Task: estimate the MACE-MPA-0 (machine-learned potential) result for CaIn5O8 (F-43m).
Answer: B0 111 GPa